Y:ZrO<sub>2</sub> in the antipolar Pbca phase, 12.5 cation% Y, with compensating V_O on 3.12% of O sites, +2% biaxial strain relative to the polar phase's (001) plane, lowest-energy orientation for this phase, one Zr<sub>28</sub>Y<sub>4</sub>O<sub>62</sub> SQS cell; r2SCAN+rVV10; effective coordination number of Y 6.7; mean bond length around Y 2.300 Å; effective coordination number of Zr 6.5; mean bond length around Zr 2.152 Å; effective coordination number of O 3.4; mean bond length around O 2.163 Å
am-SiO<sub>2</sub> with 4.1 F per nm² of surface, etch step (*O)2SiF2 + CF3(g) → (*O)SiF2• + *OCF3 (CF3• breaking the Si-O back bond, from the O side; once the site has reacted with 1 HF), Si site with initial d(Si–F) = 1.56, 1.57 Å and d(Si–O) = 1.60, 1.60 Å, 1.45 nm² supercell; r2SCAN+rVV10 (remark: one patch of a glass that a learned potential made; one site of one small amorphous model; the surface is metastable, as it has a lower form); length of the O–C bond formed in the reaction, in the product geometry 1.33 Å
HfZrO4 (Pc), Sc on Hf's site next to interstitial H, net spin 0 μB at charge 0 and 1 μB at charge -1; HISS (remark: one charge is never the lowest (negative U); the host also self-traps holes; such values missed their lab check); vertical transition energy for radiative hole capture, initial charge state -1 5.01 eV
sodium chloride (Fm-3m), under (110)[1-10] shear, all other stress components relaxed; DFT-PBEsol (remark: not checked against measurements; in r2SCAN an instability sets in before the peak); engineering shear strain γ<sub>m</sub> corresponding to the stress maximum 21 %
a-InZnO (In:Zn = 2:1), O atom (bonded to 4 In; 2.74 Å from the defect) at interstitial H (charge -1; as H on metal; nearest metals In at 1.9 Å, In at 2.0 Å, Zn at 2.9 Å, In at 3.1 Å and In at 3.1 Å); HSE06 on r2SCAN geometries (remark: such values missed their lab check; a learned potential made the glass; usually not the lowest form at this charge); ¹⁷O quadrupole coupling constant (C_Q) 1.73 MHz
the reaction CCHCH2O* → CH2CHC* + O* on Pt(111); rev-vdW-DF2 (remark: this method missed its lab check); barrier height from the adsorbed reactant to the transition state 1.14 eV
atomic O on the N-terminated ε-TaN(10-11) surface, most favorable site, 1.2 O atoms nm⁻²; BEEF-vdW on rescaled rev-vdW-DF2 geometries (remark: the same calculation in rev-vdW-DF2 missed its lab check on pure metals); adsorption energy E<sub>ad</sub> of oxygen with μ_O = E(H<sub>2</sub>O) − E(H<sub>2</sub>) (gas-phase molecules, E<sub>ad</sub> < 0 exothermic) -2.26 eV
surface reaction CH<sub>2</sub>C(CH)NH<sub>2</sub>* → CH<sub>2</sub>C(CH)NH* + H* over θ-CuAl<sub>2</sub>(101) (Al/Cu termination); rev-vdW-DF2; length of the breaking N-H bond in the transition state 1.48 Å; abs(ν<sub>imag</sub>) at the TS, rigid slab 1312 cm⁻¹; total net Bader charge of the adsorbed species in the TS geometry -1.81 e; zero-point energy correction to the forward activation energy -0.21 eV
isolated slab with 6 metal-atom layers built from bulk ferroelectric Pca21 ZrO<sub>2</sub> in the (100) orientation, polarization axis c, 1×2 in-plane supercell, no surface passivation, 2 Zr replaced by In plus 1 O vacancy per 51 Å², substitution in the cation layer nearest the surface; one-shot HSE06 on r2SCAN+rVV10 orbitals and geometries (remark: not checked against measurements; the doped film is only metastable); In solution energy with bixbyite In<sub>2</sub>O<sub>3</sub> as the In source and monoclinic ZrO<sub>2</sub> as the sink 0.211 eV per In
P21/c Hf<sub>0.5</sub>Zr<sub>0.5</sub>O<sub>2</sub> with 6.25% of the cations replaced by Si and 6.25% by Ce, fully relaxed Hf<sub>14</sub>Zr<sub>14</sub>Si<sub>2</sub>Ce<sub>2</sub>O<sub>64</sub> supercell, one special quasi-random structure; DFT-HSE06; average low-frequency dielectric constant at constant strain 18.7; smallest principal value of ε<sub>r</sub>^S (static) 16.3; intermediate principal component of the static permittivity tensor (clamped) 18.7; largest principal static relative permittivity ε^S 20.9
amorphous In-Ga oxide (In:Ga = 1:5), O atom (bonded to 3 Ga; 3.85 Å from the defect) at interstitial H (charge -1; as a hydroxyl; nearest metals Ga at 2.4 Å, In at 2.6 Å, Ga at 2.6 Å, Ga at 2.9 Å and In at 3.2 Å); DFT-r2SCAN (remark: such values missed their lab check; a learned potential made the glass; metals trap two of the electrons, and in HSE06 such forms are almost never as stable as charge +1; includes a lasting rearrangement of the glass); ¹⁷O quadrupole coupling constant (C_Q) 6.78 MHz; asymmetry parameter of the nuclear quadrupole interaction 0.39
polar orthorhombic hafnium oxide (Pca2<sub>1</sub>), H<sub>i</sub>-N<sub>O</sub>, charge +2, at a 3-fold site of O, C1 symmetry, local vibrational mode: the 4th highest of 4, mainly a stretch of O-N; DFT-r2SCAN (remark: its lab check passed, but had no case like this; may lie within the host's longitudinal optical band); ν<sub>harm</sub> 820 cm⁻¹; ν̃_harm (¹⁴N → ¹⁵N at the defect's N) 808 cm⁻¹; ¹⁸O-labelled mode wavenumber in the harmonic approximation (label replacing one ¹⁶O at 1.50 Å from the N of the defect) 803 cm⁻¹